[DFT-HSE06] dicobalt silicide (Co2Si) [Pnma, #62]: N(E) within ~0.4 eV of EF = 0.335 states/eV per atom, spin polarisation near the Fermi level = -28.33 %, largest single-site spin moment (m_max) = 1.420 Bohr magnetons
[DFT-HSE06] Ga6AlP6As [R3m, #160], neutral P antisite on the Ga site (PGa) (site 5 of 6), 42-atom supercell: computed largest gap near EF = 0.646 eV, computed ε(lowest unoccupied) − ε(highest occupied) = 0.422 eV
[DFT-PBEsol] CsHSe [R3m, #160]: direction-averaged hole mass mh (harmonic mean) = 0.818 m₀, modulus of rigidity (Hill average) = 3.25 GPa, Hill-averaged Young's modulus = 8.82 GPa, elastic modulus C11 = 21.12 GPa, elastic modulus C12 = 10.41 GPa
[DFT-PBEsol] ScHfPt4Al2 [P-6m2, #187], substitutional Zr on the Hf site (ZrHf), on 1 of 4 sublattice sites: N(E) within ~0.4 eV of EF = 0.492 states/eV per atom
[DFT-r2SCAN] Ag4Au5Cu [P2/m, #10]: volume = 16.8 Å³ per atom
[PET-OMAD-S+D3(BJ) (machine-learned potential)] RhAsTe [Pca21]: enthalpy of formation = -0.52 eV atom⁻¹
[r²SCAN+SOC] Ti2Nb4N3 [Cm, #8], substitutional Sb on the Nb site (SbNb) (site 3 of 3), on 1 of 12 sublattice sites (remark: doubtful: it includes the strain energy of another functional's geometry): substitution energy = 3.67 eV
[r²SCAN+rVV10] ordered CdSe0.5Te0.5 (100) [Pmn2_1, #31], 8.9 Å thick: ionisation energy = 5.78 eV
[HSEsol] Cd5Zn3Se8 [P3m1]: computed largest gap near EF = 1.508 eV, computed ε(lowest unoccupied) − ε(highest occupied) = 1.508 eV
[DFT-PBEsol] GdRu2B2 (001) [Fddd, #70], 9.7 Å thick: N(E) within ~0.2 eV of EF = 0.265 states/eV per atom, spin polarisation near the Fermi level = 2.49 %, largest single-site spin moment (m_max) = 6.949 Bohr magnetons
[DFT (LDA)] yttrium hexaboride (YB6) [Pm-3m, #221], substitutional N on the B site (NB), on 1 of 48 sublattice sites: N(E) within ~0.4 eV of EF = 0.141 states/eV per atom
[DFT-r2SCAN] ordered TiTa0.5Nb0.5N2 (100) [I4/mmm, #139], 8.6 Å thick: average nearest-neighbor distance ⟨dNN⟩ = 2.110 Å, slab thickness between the outermost nuclei = 6.991 Å, closest atom–atom distance = 2.039 Å
[DFT-r2SCAN] WPt14Pd [P4/mmm, #123], neutral W antisite on the Pt site (WPt) (site 2 of 5), 32-atom supercell: N(E) within ~0.4 eV of EF = 1.068 states/eV per atom
[OFR2] Hf2MoSi2 (100) [P4/mbm, #127], 13.2 Å thick: work function Φ = 4.07 eV
[r²SCAN+SOC] Ti2W [P21/m], (010) surface, 11.2 Å film (remark: doubtful: it includes the strain energy of another functional's geometry): surface energy per unit area = 2.25 J/m2
[DFT-HSE06] Ir3Ge [I4/mcm, #140], neutral Ge vacancy (VGe), 32-atom supercell: N(E) within ~0.4 eV of EF = 0.508 states/eV per atom